* HfTi4Mn (#12): HSE enthalpy of formation 0.16 eV/atom
* Mo6CuAl (#200): PET-MAD-S 1.6 (machine-learned potential) enthalpy of formation -0.05 eV/atom
* Cs2PtH4 (#139): DFT-LDA enthalpy of formation -0.50 eV/atom
* Ca2SnO4 (#55), -1.5% biaxial strain in the (001) plane: PET-MAD-S 1.6 (machine-learned potential) (remark: without LO-TO splitting) highest-frequency Γ mode without LO–TO splitting 628 1/cm
* CdZn5Se6 (#156): GGA-PBEsol (remark: doubtful) one-third of the trace of the high-frequency dielectric tensor 7.407, static refractive index n(0) averaged over directions 2.722
* CsVS2 (C2/c), on the lattice of CsVSe2: vdW-DF-cx computed E_g 0.00 eV
* HfZr2Al (I4/mmm): GGA-PBEsol lowest zone-centre optic mode frequency (negative when imaginary) 134.0 1/cm, 300 K lattice-scattering resistivity in the basal plane 32.01 μΩ·cm, phonon contribution to the c-axis resistivity at 300 K 80.55 μΩ·cm, e-ph coupling constant 0.568, electronic MFP λ_e (T = 300 K) 3.346 nm
* RuWO4 (#109): SG4 V/N 10.8 Å3/atom
* Ga4N3Sb (#156), on the lattice of Ga4N3As: PET-MAD-S 1.6 (machine-learned potential) lowest zone-centre optic mode frequency (negative when imaginary) 33.41 1/cm
* ordered Sn0.25Ge0.75S (#156): HSE (remark: doubtful: it includes the strain energy of another functional's geometry) enthalpy of formation -0.20 eV/atom
* BaGaAlSe4 (#125), +1.5% biaxial strain in the (001) plane: HSE V/N 30.1 Å3/atom
* SnPbGe3Si3 (#6), +1% biaxial strain in the (001) plane: r²SCAN computed E_g 0.00 eV
* RuPdCuGa (#47): PET-OMAD-S (machine-learned potential) (remark: without LO-TO splitting) highest-frequency Γ mode without LO–TO splitting 261 1/cm
* RbKNa2Se2 (#99): GGA-PBEsol ε(0) 9.0
* Hf2ZrPtS8 (#12): GGA-PBEsol computed lowest direct bandgap 0.609 eV
* Sr4PtPd (#2): GGA-PBEsol unit cell dimension a 4.329 angstrom, unit cell dimension b 7.513 angstrom, lattice parameter c 8.167 angstrom, ρ 4.803 g/cm^3, avg. NN distance r_NN 2.962 angstrom, average distance from Pd to its 6 nearest neighbors 2.991 angstrom